Computed values

According to hybrid DFT (HSE06), HfCo2B2 (I4/mmm) has an electronic DOS in a window of about ±0.4 eV centered on the Fermi energy of 0.235 states/eV per atom.
According to AM05, the Nb$_2$Pd (101) surface (I4/mcm) (6.0 Å thick) (remark: doubtful: it includes the strain energy of another functional's geometry) has a surface energy per unit area of 2.36 J/m2.